Computed values

tetragonal Ag2BrI (P4/mmm), using the Na2BrI cell parameters | r2SCAN0 | calculated min. direct gap: 4.215 eV